First-principles data

Q: What does PBEsol at r2SCAN's lattice give for Mg on Zn's site next to interstitial Li in wurtzite ZnO (P63mc) (charge +1, Cs symmetry)?
A: The mean distance from Li to 3 O neighbours (for the defect's Li) is 1.925 Å and the mean distance from Mg to 4 O neighbours (for the defect's Mg) is 1.981 Å.